{"formula": "hexagonal InN (P63mc) in which Si substitutes for 1.39% of the In (dopant concentration 4.5×10²⁰ cm⁻³)", "case": "neutral dopants arranged periodically, cell fixed to the undoped r2SCAN cell", "xc": "r²SCAN", "remark": "not checked against measurements", "change from spin-orbit coupling in the Fermi level's depth in the band (undoped host with as many electrons in rigid bands) [eV]": -0.003}
{"formula": "M-phase (P21/c) ZrO₂ (-111) film with 6 layers of metal ions and vacuum on both sides", "case": "bare slab, 2 Sc_Zr + 1 V_O per 44 Å² cell, Sc in the topmost cation layer", "xc": "r2SCAN+rVV10", "remark": "not checked against measurements", "mean change on doping in the bond vectors of cation layer 1 (counted from the face near the dopants) [Å]": 0.37, "mean change on doping in the bond vectors of cation layer 2 (counted from the face near the dopants) [Å]": 0.07, "mean change on doping in the bond vectors of cation layer 3 (counted from the face near the dopants) [Å]": 0.02, "mean change on doping in the bond vectors of cation layer 4 (counted from the face near the dopants) [Å]": 0.01, "mean change on doping in the bond vectors of cation layer 5 (counted from the face near the dopants) [Å]": 0.01, "mean change on doping in the bond vectors of cation layer 6 (counted from the face near the dopants) [Å]": 0.01}
{"formula": "Zn2SnO4", "sg": "P4122", "case": "As on O's site, on the 8d site with 3 Zn + 1 Sn neighbours at a mean 2.04 Å", "xc": "r2SCAN with HSE06 band edges", "remark": "an unsure finite-size correction; a charge may not be stable; the host's gap may be too narrow; this method missed its lab check", "transition level above valence band (+3/+2) [eV]": 1.83, "transition level below conduction band (+3/+2) [eV]": 1.44}
{"formula": "amorphous oxide with a metal composition of In:Ga:Zn = 1:3:6", "case": "O vacancy with one H 2.8 Å away (charge 0; as H on metal; the missing O was bonded to 2 In, 1 Ga and 1 Zn; the metals nearest to the vacant site are In at 1.2 Å, Zn at 1.9 Å, Ga at 2.5 Å, In at 3.2 Å and Zn at 3.4 Å)", "xc": "LAK on r2SCAN geometries", "remark": "not checked against measurements; a learned potential made the glass; it may ionize in a larger cell; this form is never the stable one in HSE06", "standard deviation of the whole ESR pattern from In, Ga and H hyperfine splittings [mT]": 437.1, "standard deviation of the whole ESR pattern from In, Ga and H hyperfine splittings (without the nucleus that adds most) [mT]": 14.9, "participation ratio of the spin (as a share of a cell of about 150 atoms)": 0.052}
{"formula": "a-Y₂O₃", "case": "reaction Y-O + HCl → Y-Cl + H-O of one molecule with one Y-O bond, one representative bond of length 2.23 Å between the attacked Y (bound to 6 O) and the departing O (bound to 4 Y, at 104°, 110° and 115° to the bond)", "xc": "r2SCAN+rVV10", "remark": "this method missed its lab check on reaction energies; a learned potential made the glass; other bonds change too; the search is unsure in glasses with a metal; the molecule falls apart with no barrier; the attacked bond doesn't fully break; counted from a lower form of the glass", "free energy of reaction (each gas at 1 bar, 25 °C) [eV]": -0.02, "free energy of reaction (each gas at 1 bar, 400 °C) [eV]": 0.58, "free energy of reaction (each gas at 1 bar, 900 °C) [eV]": 1.34}
{"formula": "bare ruthenium (0001) substrate", "case": "band of the skeletal bend at W bonded to five F and three Ru (mixed with the Ru-F stretch of F bonded to Ru and W; the lower in wavenumber of 2 such; one mode per cell) at the reacting site after the step WF6 → WF5* + F*, in-plane cell area of 1.0 nm²", "xc": "rev-vdW-DF2", "remark": "not checked against measurements; the product may have lower forms", "infrared intensity (per cell, field normal to the surface) [km/mol]": 1.5}
{"formula": "reaction Al(N(CH3)2)2(Cp)* → Al(N(CH3)2)2* + (Cp)* on Al-terminated D023-ZrAl3(110)", "xc": "harmonic transition-state theory on rev-vdW-DF2", "remark": "this method missed its lab check on barriers", "log10 of the forward rate constant in s⁻¹ (200 °C)": 7.5, "log10 of the forward rate constant in s⁻¹ (300 °C)": 8.5, "log10 of the forward rate constant in s⁻¹ (400 °C)": 9.1, "log10 of the backward rate constant in s⁻¹ (300 °C, per site at unit coverages)": 5.2, "log10 of the reaction probability per collision from the gas (300 °C)": 0.0}
{"formula": "Rh adatom at a close-packed Pt(100) step", "xc": "PBEsol", "remark": "the same calculation in r2SCAN+rVV10 missed its lab check on metal adatoms; functionals disagree on its spin", "adsorption energy at the step's foot, from the free atom (negative if bound) [eV]": -5.953}
{"formula": "GaAlSb2", "sg": "P-4m2", "case": "Pb on Ga's site, an ordered alloy, in the growth that favours it most, with chemical potentials relative to the elements of -0.07 eV for Pb and -0.41 eV for Ga", "xc": "r2SCAN+rVV10 with HSE06 band edges", "remark": "not converged with the cell's size; not checked against measurements", "formation energy with Fermi level at valence band top (charge 0) [eV]": 1.11}
{"formula": "Cl on O's site in amorphous InGaZnO4 (cooled at 3 K/ps)", "case": "mean over sites", "xc": "HSE06", "remark": "a learned potential made the glass; not checked against measurements; some of the neutral vacancies are shallow in r2SCAN, and may ionise in a larger cell", "Fermi level, counted upwards from the conduction band minimum, at which the ion takes two electrons and parts into a neutral O vacancy and a distant ion (charge +1) [eV]": 0.49}
{"formula": "α-quartz SiO₂", "sg": "#154", "case": "Mg_Si-B_Si pair, minimum-energy configuration at every charge state", "xc": "DD-r2SCAN", "remark": "not checked against measurements", "transition level above valence band (-1/-2) [eV]": 4.78, "pressure coefficient of the transition level's height above the valence band (-1/-2) [meV/GPa]": -76, "pressure coefficient of the transition level's depth below the conduction band (-1/-2) [meV/GPa]": 204}
{"formula": "bare Al(100) following bromine adsorption, 3.1 × 10¹⁴ cm⁻² Br added", "case": "surface area of 1.27 nm² per cell", "xc": "r2SCAN+rVV10", "remark": "a rebuilt layer, which a real surface needn't reach", "mean Bader charge before the modification (surface Al bonded to 1 Br of the added atoms) [e]": 0.00, "mean Bader charge after the modification (surface Al bonded to 1 Br of the added atoms) [e]": 0.29, "mean length of the intact back bonds to Al before the modification (surface Al bonded to 1 Br of the added atoms) [Å]": 2.841, "mean length of the intact back bonds to Al after the modification (surface Al bonded to 1 Br of the added atoms) [Å]": 2.810}
{"formula": "wz-AlN with Y on 8.33% of all cation sites, added plane by plane to adjacent (0001) layers", "case": "stress-free conditions, Al₄₄Y₄N₄₈ computational cell, concerted polarization reversal of the whole cell via the layered hexagonal geometry", "xc": "HSE06 on r2SCAN+rVV10 geometries", "remark": "not checked against measurements", "switching barrier [meV per formula unit]": 219.5}
{"formula": "reaction Cu(dmap)2* → Cu(dmap)* + dmap* on Al-terminated θ-CuAl2(001) precovered with 21.9 Cu per nm²", "case": "1.83 nm² cell, dmap: 1-dimethylamino-2-propoxide", "xc": "RPBE//rev-vdW-DF2", "remark": "the surface itself rearranges; a bond is so stretched that an adsorbate may be little more than its pieces; the layer has a lower arrangement that the search missed; the saddle has no imaginary mode on a rigid slab; the layer rearranges into a lower form than its reference; the layer is metastable", "activation barrier from the adsorbed reactant [eV]": 0.25}
{"formula": "first transition state in the aqueous cleavage of the Si-Si bond of SiH3-SiH3 (a cluster model of silicon) by OH⁻", "case": "4 further explicit waters, etchant at 1 mol/L, associative path; at this point: Si-O forms", "xc": "ωB97M-V/SMD//B3LYP-D4", "Si-Si Wiberg bond order (bond to the leaving group)": 1, "intrinsic atomic orbital charge on the central Si [e]": 0.45, "intrinsic atomic orbital charge on the leaving Si [e]": 0.37, "Si-O Wiberg bond order (forming bond)": 0.17}
{"formula": "splitting of chemisorbed Al(CH₃)₂Cl₂ into adsorbed Al(CH₃)₂Cl and a chlorine adatom on Al-terminated Ni₂Al₃(10-11)", "xc": "RPBE//rev-vdW-DF2", "remark": "this method puts whole depositions too far uphill", "reaction energy (each species adsorbed separately) [eV]": -0.25}
{"formula": "Li on W's site in amorphous W2C", "case": "mean over sites", "xc": "r²SCAN", "remark": "not checked against measurements; a learned potential made the glass; only 2 sites gave a value; sites were chosen for an easy hop of the host's atom", "binding energy to a neighbouring W vacancy (positive if they attract) [eV]": -0.54}
{"formula": "isolated W adatom at the A-type step (square microfacet) of Re(0001)", "xc": "r2SCAN+rVV10", "remark": "this method missed its lab check on barriers", "hopping barrier on the upper terrace [eV]": 0.501, "hopping barrier along the step's foot [eV]": 0.846, "barrier for descending the step by a hop, from its upper edge [eV]": 1.454, "Ehrlich-Schwoebel barrier by a hop (descent saddle less terrace saddle) [eV]": 1.074, "barrier for descending the step by exchange, from its upper edge [eV]": 0.697, "Ehrlich-Schwoebel barrier by exchange (descent saddle less terrace saddle) [eV]": 0.316}
{"formula": "Al₂Au", "sg": "#225", "case": "Mn diffusion via vacancies, Al-substitutional, in a pair with V_Al, rich limits at Δμi = 0 or zero vacancy formation energy, whichever is reached first, without other compounds", "xc": "RPBE on r2SCAN geometries", "remark": "the same calculation in r2SCAN missed its lab check; diffusion in real samples may be far faster", "activation energy of diffusion with equilibrium vacancies (Au-rich) [eV]": 1.70, "activation energy of diffusion with equilibrium vacancies (Al-rich) [eV]": 2.32}
{"formula": "SnO2", "sg": "P42/mnm", "case": "(110) surface, rutile-type structure, 16.8 Å slab, relaxed in the 1×1 cell, cut between atomic planes 0.75 Å apart, with O outermost on both sides", "xc": "r²SCAN", "remark": "on a k-mesh that may miss the band edges", "calculated band gap of the slab (with its surface states) [eV]": 1.31}
{"formula": "NiSi", "sg": "#62", "case": "random substitution of nickel by cobalt, defect-to-lattice-site ratio 12.0:100, corresponding to 24% of the nickel positions", "xc": "PBEsol", "density [g/cm³]": 6.16, "volume change from the perfect crystal with as many sites (uncertain by 0.5 points or more) [%]": -1.1}
{"formula": "CH₃CHOH on EtCp-precovered Mo(110) (2.3 EtCp/nm²)", "case": "in-plane cell area 1.75 nm²", "xc": "rev-vdW-DF2", "net Bader charge on the adsorbate [e]": -0.56, "work function change on adsorption [eV]": 0.04, "highest harmonic wavenumber of the adsorbate [cm-1]": 3514}
{"formula": "amorphous oxide with a metal composition of In:Ga:Zn = 1:1:4", "case": "O atom (bonded to 2 In and 2 Zn at 1.92 to 2.27 Å), melt-quench model no. 5, without defects", "xc": "r²SCAN", "remark": "such values missed their lab check; a learned potential made the glass; the sign means little, as η is near 1", "quadrupole coupling C_Q of ¹⁷O [MHz]": 2.89, "field-gradient asymmetry η": 0.94}
{"formula": "β-Ga2O3", "sg": "C2/m", "case": "Li on Ga's site next to N on O's site, charge +3, at a 4-fold site of Ga and a 3-fold site of O, C1 symmetry, atom: the defect's Li, with 4 O, 1 N and 2 Ga as neighbours", "xc": "r²SCAN", "single-atom (Einstein) wavenumber (stiffest axis, with all other atoms held) [cm-1]": 676, "single-atom (Einstein) wavenumber (middle axis, with all other atoms held) [cm-1]": 560, "single-atom (Einstein) wavenumber (softest axis, with all other atoms held) [cm-1]": 348}
{"formula": "alpha-Al₂O₃", "sg": "#167", "case": "Ta_Al, charge -1, spin 3/2, about C3 symmetry, nucleus: O with 3 Al at 1.79 to 1.92 Å and 1 Ta at 2.11 Å, 2.11 Å from the atom with the most spin, mean of 3 alike", "xc": "PBEsol on HSE06 geometries", "isotropic ¹⁷O hyperfine coupling a [MHz]": 1.53, "axial ¹⁷O hyperfine coupling b (A∥ = a + 2b) [MHz]": 2.02, "quadrupole coupling eQVzz/h of ¹⁷O [MHz]": 2.04, "net spin on the atom (in its Voronoi cell) [electrons]": 0.142}
{"formula": "indium zinc oxide (amorphous, 1 In per 2 Zn)", "case": "O atom (bonded to 4 Zn; 2.72 Å from the defect) at an O vacancy with one H 2.9 Å away (charge -1; as H on metal; the missing O was bonded to 4 Zn; the metals nearest to the vacant site are Zn at 1.5 Å, Zn at 1.6 Å, Zn at 1.8 Å, Zn at 2.3 Å and Zn at 3.2 Å)", "xc": "HSE06 on r2SCAN geometries", "remark": "such values missed their lab check; a learned potential made the glass; it may ionize in a larger cell; metals trap two of the electrons, and in HSE06 such forms are almost never as stable as charge +1", "quadrupole coupling C_Q of ¹⁷O [MHz]": -2.45}
{"formula": "the reaction N(CH3)2* → CH3NCH2* + H* on Si-terminated TaSi2(10-12) precovered with 11.8 Si per nm²", "case": "1.53 nm² cell", "xc": "rev-vdW-DF2", "C-H distance in the transition state (breaking bond) [Å]": 1.88, "magnitude of the transition state's imaginary frequency (rigid slab) [cm-1]": 366, "net Bader charge on the adsorbate in the transition state [e]": -0.84, "zero-point correction to the forward barrier [eV]": -0.16}
{"formula": "aqueous cleavage of the Si-O bond of the silicon oxynitride cluster model Si(NH₂)₂(OH)-OSiH₃ by HF with H₃PO₄", "case": "reactants plus 3 explicit H2O, preformed etchant complex conc. 1 M, associative mechanism", "xc": "ωB97M-V/C-PCM//B3LYP-D4", "remark": "this method missed its lab check; probably overstates the barrier, as another protonated group would leave first", "Gibbs energy barrier at 25 °C (largest rise from the reactants or any minimum reached first, even off the path) [kJ/mol]": 69.4, "log10 of the Eyring rate per bond in s⁻¹ (25 °C, 1 mol/L of preassociated etchant)": 0.6}
{"formula": "amorphous In₂O₃", "case": "In atom (bonded to 5 O; 2.84 Å from the defect) at interstitial H (charge -1; as a hydroxyl; nearest metals In at 2.5 Å, In at 2.7 Å, In at 2.8 Å, In at 2.9 Å and In at 2.9 Å)", "xc": "r²SCAN", "remark": "such values missed their lab check, which had only other elements; a learned potential made the glass; it may ionize in a larger cell; metals trap two of the electrons, and in HSE06 such forms are almost never as stable as charge +1; includes a lasting rearrangement of the glass", "quadrupole coupling C_Q of ¹¹⁵In [MHz]": -155, "field-gradient asymmetry η": 0.82}
{"formula": "Si(100)-(2×1) with every dimer capped by one OH and one H, the OH groups aligned on one side of the row", "case": "surface O atom (bonded to H and Si, and to Hf of the adsorbate; donating an H bond to N; 0.1 Å above the adsorbate-free surface's top heavy atom) beside intact adsorbed Hf(NEtMe)4, coverage 0.42 × 10¹⁴ cm⁻²", "xc": "r2SCAN ΔSCF on r2SCAN+rVV10 geometries", "remark": "its lab check passed, but had no case like this; the surface is metastable, as it has a lower form; at best metastable, as a reacted form is lower", "core-level O 1s binding energy (from the vacuum level of the adsorbate-free surface, calibrated to one measured line) [eV]": 536.00}
{"formula": "LaCu2Si2", "sg": "I4/mmm", "xc": "RPBE", "remark": "not checked against measurements", "electron-phonon coupling constant λ": 0.240, "transport electron-phonon coupling constant λ_tr (along a)": 0.252, "transport electron-phonon coupling constant λ_tr (along c)": 0.242, "logarithmic average phonon energy ω_log [meV]": 18.7}
{"formula": "amorphous In-Ga-Zn oxide (In:Ga:Zn = 4:1:1)", "case": "In atom (neighbours O at 2.18, 2.19, 2.30, 2.37 and 2.45 Å; H at 1.72 Å; nearest metal Ga at 3.10 Å; 1.72 Å from the defect) at an O vacancy with one H 3.2 Å away (charge -1; as H on metal; the missing O was bonded to 2 In, 1 Ga and 1 Zn; the metals nearest to the vacant site are Ga at 1.5 Å, In at 1.9 Å, In at 2.1 Å, Ga at 3.7 Å and In at 3.8 Å)", "xc": "LAK on r2SCAN geometries", "remark": "such values missed their lab check, which had only other elements; a learned potential made the glass; it may ionize in a larger cell; metals trap two of the electrons, and in HSE06 such forms are almost never as stable as charge +1; includes a lasting rearrangement of the glass", "quadrupole coupling C_Q of ¹¹⁵In [MHz]": -401, "field-gradient asymmetry η": 0.41}